Crystal, Space group, System, Theory, Remark, Highest Γ-point phonon frequency [cm-1]
NaLaRuH6, F-43m, +6.75% shear strain between [001] and [110], PBEsol, without LO-TO splitting, 1803